{"formula": "gaseous AlH2(OSiH3)", "case": "name: dihydrido(siloxo)aluminium", "xc": "CCSD(T)//ωB97X-D3(BJ)", "remark": "not checked against measurements", "ionization energy without geometry relaxation [eV]": 10.91, "adiabatic ionisation potential (AIP) [eV]": 10.44, "adiabatic electron affinity [eV]": 0.34, "negative-ion vertical detachment energy [eV]": 1.21}
{"formula": "gaseous Fe(CO)4(NH3)", "case": "name: amminetetracarbonyliron", "xc": "PBE0-D3(BJ)//ωB97X-D3(BJ)", "remark": "not checked against measurements; the double hybrid and the other functionals disagree", "ionization energy without geometry relaxation [eV]": 7.49, "adiabatic ionisation potential (AIP) [eV]": 6.70, "electron affinity (adiabatic, anion in loosely held pieces) [eV]": 1.48}
{"formula": "gaseous GaH2(OiPr)", "case": "name: dihydrido(isopropoxo)gallium", "xc": "B2GP-PLYP-D3(BJ)//ωB97X-D3(BJ)", "remark": "not checked against measurements", "ionization energy without geometry relaxation [eV]": 10.00, "adiabatic ionisation potential (AIP) [eV]": 9.21, "adiabatic electron affinity [eV]": 0.19, "negative-ion vertical detachment energy [eV]": 1.08}
{"formula": "gaseous BMe2(NEt2)", "case": "name: (diethylamino)dimethylborane", "xc": "PBE0-D3(BJ)//ωB97X-D3(BJ)", "ionization energy without geometry relaxation [eV]": 8.54}
{"formula": "gaseous LaCl2", "case": "name: lanthanum dichloride", "xc": "ωB97M-V//ωB97X-D3(BJ)", "ionization energy without geometry relaxation [eV]": 5.95}
{"formula": "gaseous MoMeCl2", "case": "name: dichloro(methyl)molybdenum", "xc": "B2GP-PLYP-D3(BJ)//ωB97X-D3(BJ)", "remark": "not checked against measurements", "ionization energy without geometry relaxation [eV]": 8.50, "adiabatic ionisation potential (AIP) [eV]": 8.29, "EA_vert [eV]": 1.36, "adiabatic electron affinity [eV]": 2.05, "negative-ion vertical detachment energy [eV]": 2.60}
{"formula": "gaseous FNO", "case": "name: nitrosyl fluoride", "xc": "PBE0-D3(BJ)//ωB97X-D3(BJ)", "remark": "not checked against measurements", "ionization energy without geometry relaxation [eV]": 13.00, "adiabatic IP (cation fragments into a weakly bound complex) [eV]": 12.04, "EA_vert [eV]": 0.43, "adiabatic electron affinity (anion optimises to a greatly stretched structure) [eV]": 1.28, "anion VDE (highly stretched anion) [eV]": 2.39}
{"formula": "gaseous RuCpCl", "case": "name: chloro(cyclopentadienyl)ruthenium", "xc": "PBE0-D3(BJ)//ωB97X-D3(BJ)", "remark": "not checked against measurements", "ionization energy without geometry relaxation [eV]": 7.78, "adiabatic ionisation potential (AIP) [eV]": 7.63, "EA_vert [eV]": 0.52}
{"formula": "gaseous RhI4", "case": "name: rhodium tetraiodide", "xc": "CCSD(T)//ωB97X-D3(BJ)", "remark": "not checked against measurements", "ionization energy without geometry relaxation [eV]": 8.49}
{"formula": "gaseous Mo(acac)2", "case": "name: bis(acetylacetonato)molybdenum", "xc": "PBE0-D3(BJ)//ωB97X-D3(BJ)", "remark": "not checked against measurements", "ionization energy without geometry relaxation [eV]": 6.47, "adiabatic ionisation potential (AIP) [eV]": 5.86, "EA_vert [eV]": 0.49}
{"formula": "gaseous InCl3(OH2)", "case": "name: aquatrichloroindium", "xc": "ωB97M-V//ωB97X-D3(BJ)", "remark": "not checked against measurements", "ionization energy without geometry relaxation [eV]": 11.39, "adiabatic ionisation potential (AIP) [eV]": 10.33, "EA_vert [eV]": 0.44, "electron affinity (adiabatic, anion in loosely held pieces) [eV]": 2.00, "negative-ion vertical detachment energy (ion made up of loosely held fragments) [eV]": 3.85}
{"formula": "gaseous SiH3(hmds)", "case": "name: (bis(trimethylsilyl)amino)silane", "xc": "r2SCAN-D4//ωB97X-D3(BJ)", "remark": "not checked against measurements", "ionization energy without geometry relaxation [eV]": 8.31, "adiabatic ionisation potential (AIP) [eV]": 7.98}
{"formula": "gaseous GaCl(OiPr)", "case": "name: chloro(isopropoxo)gallium", "xc": "CCSD(T)//ωB97X-D3(BJ)", "remark": "not checked against measurements", "ionization energy without geometry relaxation [eV]": 8.46, "EA_vert [eV]": 1.99, "adiabatic electron affinity [eV]": 2.76, "negative-ion vertical detachment energy [eV]": 3.42}
{"formula": "gaseous Cu(O2CH)", "case": "name: (formato)copper", "xc": "PBE0-D3(BJ)//ωB97X-D3(BJ)", "remark": "not checked against measurements; the double hybrid and the other functionals disagree", "ionization energy without geometry relaxation [eV]": 9.17, "adiabatic ionisation potential (AIP) [eV]": 8.80}
{"formula": "gaseous BCpCl2", "case": "name: dichloro(cyclopentadienyl)borane", "xc": "CCSD(T)//ωB97X-D3(BJ)", "remark": "not checked against measurements", "ionization energy without geometry relaxation [eV]": 8.90, "adiabatic ionisation potential (AIP) [eV]": 8.58, "adiabatic electron affinity [eV]": 0.76, "negative-ion vertical detachment energy [eV]": 1.58}
{"formula": "gaseous Ru(allyl)(CO)2", "case": "name: (allyl)dicarbonylruthenium", "xc": "PBE0-D3(BJ)//ωB97X-D3(BJ)", "remark": "not checked against measurements", "ionization energy without geometry relaxation [eV]": 8.44, "adiabatic ionisation potential (AIP) [eV]": 7.31, "EA_vert [eV]": 1.45, "adiabatic electron affinity [eV]": 1.67, "negative-ion vertical detachment energy [eV]": 1.81}
{"formula": "gaseous Pb(OH)3", "case": "name: trihydroxolead", "xc": "r2SCAN-D4//ωB97X-D3(BJ)", "remark": "not checked against measurements", "ionization energy without geometry relaxation [eV]": 9.43, "adiabatic ionisation potential (AIP) [eV]": 8.82, "EA_vert [eV]": 2.73, "adiabatic electron affinity [eV]": 3.44, "negative-ion vertical detachment energy [eV]": 3.66}
{"formula": "gaseous AgMe", "case": "name: methylsilver", "xc": "CCSD(T)//ωB97X-D3(BJ)", "remark": "not checked against measurements", "ionization energy without geometry relaxation [eV]": 8.61, "adiabatic ionisation potential (AIP) [eV]": 8.33, "EA_vert [eV]": 0.44, "adiabatic electron affinity [eV]": 0.51, "negative-ion vertical detachment energy [eV]": 0.52}
{"formula": "gaseous HfH2F", "case": "name: fluorodihydridohafnium", "xc": "ωB97M-V//ωB97X-D3(BJ)", "remark": "not checked against measurements; a structure keeps a stray imaginary mode", "ionization energy without geometry relaxation [eV]": 7.94, "adiabatic ionisation potential (AIP) [eV]": 7.43, "EA_vert [eV]": 0.55, "adiabatic electron affinity [eV]": 0.62}
{"formula": "gaseous (SiMeCl2)2", "case": "name: 1,1,2,2-tetrachloro-1,2-dimethyldisilane", "xc": "CCSD(T)//ωB97X-D3(BJ)", "ionization energy without geometry relaxation [eV]": 9.96, "adiabatic ionisation potential (AIP) [eV]": 9.16, "adiabatic electron affinity [eV]": 0.52}
{"formula": "gaseous AsOCl", "case": "name: chlorooxoarsenic", "xc": "CCSD(T)//ωB97X-D3(BJ)", "remark": "not checked against measurements", "ionization energy without geometry relaxation [eV]": 11.06, "adiabatic ionisation potential (AIP) [eV]": 10.86, "EA_vert [eV]": 1.32, "adiabatic electron affinity [eV]": 1.65, "negative-ion vertical detachment energy [eV]": 1.82}
{"formula": "gaseous HfF2(NH3)", "case": "name: amminedifluorohafnium", "xc": "PBE0-D3(BJ)//ωB97X-D3(BJ)", "remark": "not checked against measurements; the spin-orbit correction may lower a closed shell slightly too much", "ionization energy without geometry relaxation [eV]": 6.25, "adiabatic ionisation potential (AIP) [eV]": 5.82, "EA_vert [eV]": 0.36, "electron affinity (adiabatic, anion in loosely held pieces) [eV]": 0.21}
{"formula": "gaseous WF6(PMe3)", "case": "name: hexafluoro(trimethylphosphine)tungsten", "xc": "PBE0-D3(BJ)//ωB97X-D3(BJ)", "remark": "not checked against measurements", "ionization energy without geometry relaxation [eV]": 10.14, "adiabatic IP (cation fragments into a weakly bound complex) [eV]": 7.33, "EA_vert [eV]": 1.34, "electron affinity (adiabatic, anion in loosely held pieces) [eV]": 2.60, "negative-ion vertical detachment energy (ion made up of loosely held fragments) [eV]": 3.76}
{"formula": "gaseous Ni(C2H4)(CO)", "case": "name: carbonyl(ethylene)nickel", "xc": "r2SCAN-D4//ωB97X-D3(BJ)", "remark": "not checked against measurements; the double hybrid and the other functionals disagree", "ionization energy without geometry relaxation [eV]": 7.83, "adiabatic ionisation potential (AIP) [eV]": 7.73, "adiabatic electron affinity [eV]": 0.59, "negative-ion vertical detachment energy [eV]": 0.83}